formula & space group & system & measured & method & remark & result \\
\hline
monoclinic In$_5$GaN$_6$ & Cm, No. 8 & neutral $\mathrm{V_{N}}$ (site 1 of 6), periodic cell with 36 atoms & - & BEEF-vdW & - & calculated largest energy gap near the Fermi level 0.997 eV; calculated E$_{gap}$ (HOMO-LUMO) 0.000 eV \\
rhombohedral Nb$_6$Cr$_7$ & R$\bar{3}$m, No. 166 & (10$\bar{1}$1) surface, 12.5 Å thick film & - & hybrid DFT (HSE06) & doubtful: it includes the strain energy of another functional's geometry & surface formation energy 3.03 J/m² \\
ScBr2I & C2/m & sheet, 2 layers & - & PET-OMat-S+D3(BJ) (machine-learned potential) & - & cleavage energy 0.20 J/m² \\
cubic PtCu$_3$ & Pm$\bar{3}$m, No. 221 & $\mathrm{Lu_{Pt}}$, 1 out of 8 & - & DFT-PBEsol & - & DOS within ~0.4 eV of E$_F$ 0.394 states/eV per atom \\
monoclinic La$_2$CrO$_6$ & C2/c, No. 15 & $\mathrm{Cl_{O}}$ (site 3 of 3), 1 out of 24 & - & DFT (r2SCAN) & - & total spin moment m$_s$ of the cell 1 μ_B; largest single-site spin moment (m$_{max}$) 0.810 μ_B \\
argutite (GeO$_2$) & - & $\mathrm{H_{O}}$, 1 out of 16 & - & MACE-MPA-0 (machine-learned potential) & - & substitution energy E$_{sub}$ 3.63 eV \\
rhombohedral ZnO & R3m, No. 160 & (11$\bar{2}$0) surface, 6.4 Å thick film & ZnO (P63mc): ionisation energy = 7.4 eV & HISS & - & VBM depth below vacuum 7.46 eV \\
Pd$_6$Cu$_5$Ge & - & film with its surfaces parallel to the (010) planes, approximately 13 Å thick, indexed in the ordered unit cell, with Pt on the outermost Cu sites & - & DFT (LDA) & - & work function Φ 5.79 eV \\
monoclinic AsSBr & P2$_1$/m, No. 11 & ultrathin sheet, 1L nanosheet & - & rVV10 & - & E$_f$ -0.40 eV atom⁻¹ \\
tetragonal Ir$_2$NiO$_6$ & P4$_2$/mnm, No. 136 & (001) surface, 9.2 Å thick film & - & DFT (r2SCAN) & - & net magnetic moment μ 0.23 μB/atom \\
orthorhombic HfTaGe & Pnma, No. 62 & - & - & DFT (LDA) & - & DOS within ~0.4 eV of E$_F$ 0.503 states/eV per atom \\
orthorhombic Y$_4$C$_5$ & Pbam, No. 55 & $\mathrm{B_{C}}$ (site 1 of 3), 1 out of 20 & - & AM05 & doubtful: it includes the strain energy of another functional's geometry & substitution energy E$_{sub}$ 1.06 eV \\
Heusler DyAu2In(110) surface & - & 4.9 Å film & - & DFT (r2SCAN) & - & work function Φ 3.52 eV \\
tetragonal Sn$_2$SiGeO$_8$ & I$\bar{4}$m2, No. 119 & - & - & SevenNet-0 (machine-learned potential) & - & compression modulus 184 GPa \\
tetragonal Ca$_4$PS$_2$Cl & I4/mmm, No. 139 & - & - & DFT-PBEsol & - & mean atomic volume 23.1 Å³ per atom \\
orthorhombic WAlO$_4$ & Cmmm, No. 65 & $\mathrm{B_{O}}$ (next to 1 Al and 2 W), B doping level: 6.25% & - & hybrid DFT (HSE06) & doubtful: the cell isn't fully relaxed & DOS within ~0.4 eV of E$_F$ 0.113 states/eV per atom \\